| compound | space group | system | theory | energy relative to the unstrained cell [meV/atom] | uniaxial stress, positive in tension [GPa] |
|---|---|---|---|---|---|
| GaB12C2 | No. 166 | uniaxially strained by -1.2% along [0001] | MACE-MPA-0 (machine-learned potential) | 1.516 | -5.232 |